Simulation summary

- MgZrAuIn (space group Pmmm, #47): DFT-r2SCAN quadrupole asymmetry parameter for zirconium 0.11
- CsPuSeF2 (space group Cmcm): r2SCAN+rVV10 quadrupole asymmetry parameter for selenium 0.14
- Ca$_{4}$AgAuN$_{2}$ (space group Amm2, #38): DFT-r2SCAN quadrupole asymmetry parameter for silver 0.27, principal EFG component V$_{zz}$ at the Au site -14.4 ×10²¹ V/m², quadrupole asymmetry parameter for gold 0.55, Au quadrupolar coupling constant C$_{Q}$ (absolute value) 190 MHz, highest ν$_{NQR}$(Au) 99.7 MHz
- Hg$_{3}$Ta$_{2}$(SO$_{4}$)F$_{10}$ (space group Fdd2, #43): r2SCAN+rVV10 quadrupole asymmetry parameter for sulfur 0.17
- PdAu$_{2}$Bi$_{2}$Sb$_{2}$ (space group C2/m, #12): r2SCAN+rVV10 quadrupole asymmetry parameter for palladium 0.33, principal EFG component V$_{zz}$ at the Au site 13.9 ×10²¹ V/m², quadrupole asymmetry parameter for gold 0.26
- Fr$_{2}$Au$_{2}$Tl (space group C2/c, #15): DFT-r2SCAN quadrupole asymmetry parameter for thallium 0.88
- SrSbAs (space group P2$_{1}$/m, #11), 121Sb Mössbauer spectrum: r2SCAN+rVV10 quadrupole asymmetry parameter for antimony 0.11
- SrCoIrB$_{2}$ (space group I$\bar{4}$m2, #119): DFT-r2SCAN quadrupole asymmetry parameter for iridium 0.00, Ir quadrupolar coupling constant C$_{Q}$ (absolute value) 683 MHz, highest ν$_{NQR}$(Ir) 342 MHz
- Ni$_{2}$Pt$_{3}$Cu$_{4}$ (space group C2/m, #12): DFT-r2SCAN quadrupole asymmetry parameter for nickel 0.16
- VMnRuIr (space group F$\bar{4}$3m, #216), 193Ir Mössbauer spectrum: DFT-r2SCAN quadrupole asymmetry parameter for iridium 0.00
- Ag$_{2}$HgSiSe$_{2}$S$_{2}$ (space group Fmm2, #42): DFT-r2SCAN quadrupole asymmetry parameter for silicon 0.67
- CoIr$_{3}$ (space group Pmm2, #25): DFT-r2SCAN quadrupole asymmetry parameter for cobalt 0.27
- SrPt$_{2}$AlSn (space group P2$_{1}$/m, #11): DFT-r2SCAN quadrupole asymmetry parameter for tin 0.28
- MgTaIr2 (space group Pmmm): DFT-r2SCAN quadrupole asymmetry parameter for tantalum 0.12
- HfPtZn$_{2}$ (space group Cmcm, #63): DFT-r2SCAN quadrupole asymmetry parameter for hafnium 0.64, principal EFG component V$_{zz}$ at the Pt site -10.7 ×10²¹ V/m², quadrupole asymmetry parameter for platinum 0.61
- PdAuGa$_{2}$ (space group P2$_{1}$/m, #11): DFT-r2SCAN quadrupole asymmetry parameter for palladium 0.46, principal EFG component V$_{zz}$ at the Au site -6.41 ×10²¹ V/m², quadrupole asymmetry parameter for gold 0.76
- LaFe$_{2}$SiN (space group Cmcm, #63): DFT-r2SCAN quadrupole asymmetry parameter for silicon 0.07, principal EFG component V$_{zz}$ at the N site 0.25 ×10²¹ V/m², quadrupole asymmetry parameter for nitrogen 0.41, N quadrupolar coupling constant C$_{Q}$ (absolute value) 0.125 MHz, highest ν$_{NQR}$(N) 0.107 MHz
- Ta$_{3}$Ru$_{2}$Pt (space group Pmma, #51): DFT-r2SCAN quadrupole asymmetry parameter for ruthenium 0.66, principal EFG component V$_{zz}$ at the Pt site 19.5 ×10²¹ V/m², quadrupole asymmetry parameter for platinum 0.19
- VPdPt (space group Cmcm): DFT-r2SCAN quadrupole asymmetry parameter for vanadium 0.09
- La2IrAg (space group Pnma): DFT-r2SCAN quadrupole asymmetry parameter for lanthanum 0.89, principal EFG component V$_{zz}$ at the Ir site 13.1 ×10²¹ V/m², quadrupole asymmetry parameter for iridium 0.86
- RhPtGe$_{2}$ (space group Pmn2$_{1}$, #31): DFT-r2SCAN quadrupole asymmetry parameter for rhodium 0.63, principal EFG component V$_{zz}$ at the Pt site 13.9 ×10²¹ V/m², quadrupole asymmetry parameter for platinum 0.34
- Sc$_{3}$Ir$_{7}$B$_{2}$ (space group Cmmm, #65): DFT-r2SCAN quadrupole asymmetry parameter for boron 0.20
- MgTiIr$_{2}$ (space group P4/mmm, #123): DFT-r2SCAN quadrupole asymmetry parameter for iridium 0.00, Ir quadrupolar coupling constant C$_{Q}$ (absolute value) 128 MHz, highest ν$_{NQR}$(Ir) 63.8 MHz
- Cr$_{2}$CoIr (space group P4/mmm, #123): DFT-r2SCAN quadrupole asymmetry parameter for cobalt 0.18
- LaPt$_{4}$Al (space group Cmmm, #65): DFT-r2SCAN quadrupole asymmetry parameter for lanthanum 0.15
- CoNi5Pt2 (space group C2/m): DFT-r2SCAN quadrupole asymmetry parameter for cobalt 0.22
- USI3 (space group Imma, #74): r2SCAN+rVV10 quadrupole asymmetry parameter for sulfur 0.71
- Sr$_{2}$RhAu (space group P2$_{1}$/m, #11): DFT-r2SCAN quadrupole asymmetry parameter for rhodium 0.11, principal EFG component V$_{zz}$ at the Au site 22.5 ×10²¹ V/m², quadrupole asymmetry parameter for gold 0.77, Au quadrupolar coupling constant C$_{Q}$ (absolute value) 297 MHz, highest ν$_{NQR}$(Au) 162 MHz
- Zr$_{2}$Ir$_{3}$Ga$_{9}$ (space group Cmcm, #63): DFT-r2SCAN quadrupole asymmetry parameter for zirconium 0.08
- Y3SnN (space group Cmcm): DFT-r2SCAN quadrupole asymmetry parameter for tin 0.34, principal EFG component V$_{zz}$ at the N site -0.25 ×10²¹ V/m², quadrupole asymmetry parameter for nitrogen 0.98, N quadrupolar coupling constant C$_{Q}$ (absolute value) 0.124 MHz, highest ν$_{NQR}$(N) 0.123 MHz
- MnIr$_{2}$ (space group Pnma, #62): DFT-r2SCAN quadrupole asymmetry parameter for manganese 0.08
- La3YCo2 (space group C2/m): DFT-r2SCAN quadrupole asymmetry parameter for yttrium 0.25